Q: What does DFT (PBE) give for Zr4ZnGeC2 in P-6m2 (+2.4% uniaxial strain along [11-20], other dimensions held)?
A: The mean distance to the closest neighbouring atom is 2.470 Å, the shortest C nearest-neighbour distance is 2.297 Å and the distance from carbon to the furthest atom in its first coordination sphere is 2.333 Å.

Task: estimate the rev-vdW-DF2 result for Se4TaW in P-6m2 ((0001) plane strained biaxially by +1.5%, remaining dimensions unchanged).
Answer: mean distance to the closest neighbouring atom 2.587 Å, shortest Ta nearest-neighbour distance 2.602 Å and distance from tantalum to the furthest atom in its first coordination sphere 2.602 Å